DFT (LDA) gives Ca8BiSb3O2 (Amm2, no. 38) a volume of 24 Å³/atom.
SevenNet-0 (machine-learned potential) gives the neutral S_i defect in MnS (I-4m2, no. 119) (32-atom cell, Mn-rich) (remark: doubtful) a formation energy E_f of 2.0 eV.
DFT-PBEsol gives Ge3Si5 (R3m, no. 160) a lattice constant a of 3.908 angstrom and a cell length c of 76.58 angstrom.
DFT-PBEsol gives Si substituting for N in BAlNP (R3m) (1 in 7) a lattice constant a of 3.211 angstrom, a cell length c of 16.20 angstrom, an avg. dopant–NN distance of 1.956 angstrom and a ΔV/V (per-atom volumes) of 5.324 %.
MACE-MPA-0 (machine-learned potential) gives a (100)-oriented surface of HfTiGeSi3 (C2, no. 5) (4.3 Å film) a specific surface energy of 1.3 J/m^2.
DFT-PBE gives Sn2Si2SSe7 (P1, no. 1) (remark: doubtful) an orientationally averaged effective hole mass (harmonic average) of 0.791 m₀.
DFT-PBEsol predicts that a (110)-oriented surface of Hf5C2N3 (I4/mmm, no. 139) (6.8 Å film) has an average nearest-neighbor distance of 2.212 angstrom, a vertical distance between the film's topmost and bottommost nuclei of 4.697 angstrom and a shortest nearest-neighbor distance of 2.137 angstrom.
DFT (LDA) gives Ga2TeSe (P3m1) (remark: doubtful: it includes the strain energy of another functional's geometry) a formation enthalpy of -0.4 eV/atom.